Within DFT-PBEsol, the neutral Cr_i defect in rhombohedral rubidium chromium selenide (RbCrSe2) [R-3m] (simulation box of 28 atoms) is found to have a calculated widest gap near the Fermi level of 0.527 eV and a calculated gap between filled and empty levels of 0.056 eV.

The (010) facet of black orthorhombic caesium lead triiodide (thickness t = 9.5 Å) was studied in hybrid DFT (HSE06), where its mean distance to the nearest neighbour equals 3.201 Å, its distance between the film's outermost nuclei equals 7.798 Å and its shortest distance between two atoms equals 3.004 Å.

Within DFT (r2SCAN), the C_N defect (site 1 of 4) in monoclinic yttrium scandium nitride (Y3Sc5N8) [C2/m] (1 in every 16 substituted) is found to have a lattice constant a of 21.64 Å, a lattice constant b of 3.296 Å, a lattice constant c of 5.724 Å, a mean distance from the doped site to its 6 nearest neighbours of 2.352 Å and a change in volume per atom of 0.758 %.

Within r2SCAN+SOC, the neutral He_i defect in tetragonal intermetallic La2Zn5Al3 [P-4m2] (supercell size: 30 atoms, reference: pure elements) (remark: doubtful: it includes the strain energy of another functional's geometry) is found to have a defect formation energy of 1.85 eV.

The Fe_Ag defect (site 1 of 2) in 4H-metallic silver [P63/mmc] (1 in every 36 substituted) was studied in DFT-PBEsol (remark: doubtful: the k-mesh, or the interpolation on it, may be too coarse), where its lattice constant a equals 2.849 Å and its lattice constant c equals 9.416 Å.

Li3AgO4 [Pmmm] was studied in SevenNet-l3i5 (machine-learned potential), where its volume equals 12.6 Å³ per atom.

orthorhombic SnGeSc4Te8 [C222] was studied in DFT (r2SCAN), where its energy of mixing from GeSc2Te4 and SnSc2Te4 in the I-4m2 structure equals -1.866 meV/atom.

Within DFT-PBEsol, Mo substituting for Bi in La4GeBiTe2 [P2/m] (1 in 4) is found to have a density of states within about 0.4 eV of the Fermi level of 0.289 states/eV per atom.

orthorhombic intermetallic TaVCo10Cu4 [Cmmm] was studied in DFT-PBEsol (remark: doubtful), where its volume equals 11.0 Å³ per atom.

Within r2SCAN+rVV10, the neutral Vac_In defect (site 3 of 5) in monoclinic indium aluminum antimonide (In5Al3Sb8) [Pm] (supercell size: 32 atoms, reference: pure elements) (remark: doubtful) is found to have a defect formation energy of 2.59 eV.

Within hybrid DFT (HSE06), Ta substituting for Nb (site 2 of 5) in Nb14MoIn [P4/mmm] (1 in 28) is found to have a density of states within about 0.4 eV of the Fermi level of 0.841 states/eV per atom.

Within hybrid DFT (HSE06), the (110) facet of monoclinic barium metaniobate [C2/m] (thickness t = 10.8 Å) is found to have a mean distance to the nearest neighbour of 1.931 Å, a distance between the film's outermost nuclei of 9.726 Å and a shortest distance between two atoms of 1.769 Å.

The Fe_Ni defect in tetragonal intermetallic PtNiCu2 [I4/mmm] (1 in every 8 substituted) was studied in vdW-DF-C09, where its density of states within about 0.4 eV of the Fermi level equals 1.200 states/eV per atom, its spin polarisation near the Fermi level equals -13.79 %, its net spin moment of the cell equals 4.89 μB and its largest spin moment on one atom equals 3.024 μB.

The Cr_W defect in cubic intermetallic WZn6 [Fm-3m] (1 in every 4 substituted) was studied in DFT-PBEsol (remark: doubtful), where its density of states within about 0.4 eV of the Fermi level equals 0.357 states/eV per atom and its net spin moment of the cell equals 1.71 μB.

Within r2SCAN+rVV10, a two-dimensional (2D) nanosheet of monoclinic Ge4SSe3 [P21/m] (1-layer) (remark: doubtful: it relaxed to a cell whose proportions differ from the given one's by over 8%) is found to have a hole mass (harmonic mean over directions) of 0.323 m_e.

Within LAK, rhombohedral magnesium hafnium nitride (MgHf3N) [R-3m] is found to have a density of states within about 0.4 eV of the Fermi level of 0.508 states/eV per atom.